Simulation summary

Formula	Symmetry	Case	Functional	Remark	Result
Li3BrI2	#44	(100) surface plane, 10.9 Å thick layer	PET-MAD-S 1.6 (machine-learned potential)	-	E_surf 0.17 J m-2
Mo3Ge2Si4	#139	(101) surface plane, 9.6 Å thick layer	SevenNet-0 (machine-learned potential)	-	E_surf 1.22 J m-2
Cs2TeCl4Br2	#139	(100) surface plane, 3.8 Å thick layer	HISS	-	ionization energy 6.99 eV
GaHf5	#65	(010) surface plane, 19.6 Å thick layer	PBEsol	-	E_surf 2.06 J m-2
AlSc2Si2	#127	Ge(Al) center, 1 in every 6 substituted	MS-B86bl	doubtful: it includes the strain energy of another functional's geometry	ΔE_sub 0.86 eV
La4Te3S	R-3m	-	r²SCAN	-	unit cell dimension a 4.442 Å; c-axis lattice parameter 44.84 Å; theoretical density 6.310 g/cm3; ⟨d_NN⟩ 3.130 Å; minimum nearest-neighbour distance 2.976 Å
RhLaSi2	#63	(001) surface plane, 8.4 Å thick layer	rev-vdW-DF2	doubtful: it includes the strain energy of another functional's geometry	E_surf 1.42 J m-2
Zn2MgSe2Te	#8	(010) surface plane, 8.3 Å thick layer	LDA	-	ionization energy 5.91 eV
Pd5Ag4Zn	P4/mmm	(110) surface, 6.0 Å film	HSE12	-	workfunction 4.70 eV
TiHf2TaSe8	P2/m	-	HSE06+D3(BJ)	-	calculated band gap 0.00 eV
Zn6Nb2Ti	#191	(10-10) surface plane, 6.3 Å thick layer	r²SCAN	-	E_surf 1.86 J m-2
Mo3Zr3N4	#155	vanadium-for-zirconium substitution, 1 in every 12 substituted	HSE06	-	density of electronic states g(E) within roughly 0.4 eV on either side of the Fermi level 0.382 states/eV per atom
Zn5AuNi6	#10	neutral V(Zn) center (next to 2 Au, 8 Ni and 2 Zn), 24-atom supercell, referenced to the pure elements	LDA	doubtful: it includes the strain energy of another functional's geometry	energy of formation 3.27 eV
Ni2LaO4	#15	K(La) center, 1 in every 4 substituted	r²SCAN	-	unit cell dimension a 8.328 Å; unit-cell edge length b 9.586 Å; c-axis lattice parameter 5.915 Å; mean dopant–neighbour distance over the 8 closest atoms 2.727 Å; atomic volume change ΔΩ/Ω_0 2.251 %
In2Pd4LaSr9	#1	closely spaced dopants	HSE06	doubtful: it includes the strain energy of another functional's geometry	pair interaction energy (negative = attractive) 0.104 eV
GaAg2GeTe4	#82	Fe(Ga) center, 1 in every 4 substituted	r²SCAN	-	unit cell dimension a 6.380 Å; c-axis lattice parameter 12.31 Å; mean dopant–neighbour distance over the 4 closest atoms 2.570 Å; atomic volume change ΔΩ/Ω_0 -1.716 %
AlGaS3	-	neutral V(S) center (next to 2 Al and 1 Ga) in a sheet, 20-atom supercell, referenced to the pure elements	PBEsol	-	energy of formation 2.55 eV
Ni4Ti3	#148	Sc(Ni) center (14-fold site), 1 in every 16 substituted	HSE06	-	density of electronic states g(E) within roughly 0.4 eV on either side of the Fermi level 0.572 states/eV per atom
Bi3Y4	#220	neutral Bi(Y) center, 28-atom supercell	PBEsol	-	density of electronic states g(E) within roughly 0.4 eV on either side of the Fermi level 0.848 states/eV per atom
Sr5Ga2Bi	Fmmm	Zn substituting for Ga, 1 in 8	HSE06	doubtful: the average over energy may be far from the value at the Fermi level itself, and can even change the other way	density of electronic states g(E) within roughly 0.4 eV on either side of the Fermi level 0.660 states/eV per atom
Ir5Ca2B4	#69	-	rev-vdW-DF2	-	density of electronic states g(E) within roughly 0.4 eV on either side of the Fermi level 0.343 states/eV per atom
Ni4TiHf2Si4	#71	neutral Si(Ni) center, 33-atom supercell	HSE06	-	density of electronic states g(E) within roughly 0.4 eV on either side of the Fermi level 0.304 states/eV per atom
Zn5Cu4Ba2	#12	-	PBEsol	-	lowest Γ-point phonon frequency excluding acoustic modes (imaginary reported as negative) 53.38 cm-1
AuLiP2	#9	Zn(Au) center, 1 in every 10 substituted	r²SCAN	-	ΔE_sub 0.84 eV